DFT results

crystal  symmetry  theory  result
FeV2O4  C2/c  r²SCAN+U shifted to the HSE06 gap  refractive index n at 30° from [100] (λ = 589 nm) 2.44; RI at 589 nm (15° from the c axis) 2.44; index of refraction for b-polarized light (589 nm) 2.61
Hf2Ru3Sb2  R3m  r²SCAN shifted to the HSE06 gap  ordinary refractive index at 589 nm 5.19; c-axis refractive index at 589 nm 4.96